| crystal | symmetry | method | volume [Å³ per atom] |
|---|---|---|---|
| Mo₂MnO₄ | Cmcm, #63 | r²SCAN+U | 11.4 |